First-principles data

GaAs (gallium monoarsenide), V<sub>As</sub>-C<sub>As</sub>, charge -1, spin 1/2, about C1 symmetry, nucleus: As with 4 Ga at 2.44 to 2.49 Å, 2.49 Å from the atom with the most spin by HSE06 (remark: this charge is never the stable one; the isotropic part lacks core polarization; in a test radical the isotropic part was over 25% off the all-electron value) → isotropic hyperfine coupling to arsenic-75 121 MHz, ⁷⁵As dipolar hyperfine coupling A<sub>dip</sub> (A∥ = A<sub>iso</sub> + 2A_dip) 16.0 MHz